Calculated properties

[CCSD(T)//ωB97X-D3(BJ)] gaseous Hf(EtCp), name: (ethylcyclopentadienyl)hafnium (remark: not checked against measurements; a ground state's spin is unsure; spin-contaminated): anion vertical detachment energy = 0.37 eV